Crystal	Case	Theory	Remark	log10 of the site-normalised net rate (s⁻¹) at 150 °C, parallel reactions not considered	log10 of the site-normalised net rate (s⁻¹) at 250 °C, parallel reactions not considered	log10 of the site-normalised net rate (s⁻¹) at 350 °C, parallel reactions not considered	log10 of the site-normalised net rate (s⁻¹) at 450 °C, parallel reactions not considered
methylated amorphous SiO2 as a model for SiOCH, with 2.8 Si–CH3 nm⁻² and 1.4 OH nm⁻²	reaction C3H9Si* + H2 → C3H10Si + H* at a full inhibitor layer of (dimethylamino)trimethylsilane (bound by SiMe3(NMe2) + H* → SiC3H9* + C2H7N; 0.7 per nm²), cell footprint 1.45 nm², gas pressure set to 10 Pa	transition-state theory on HSE06-D3(BJ)//r²SCAN+rVV10	r2SCAN+rVV10 missed its lab check on layers' densities and losses; one patch of a glass that a learned potential made; the slab may have a lower form	-28.5	-22.5	-18.5	-15.6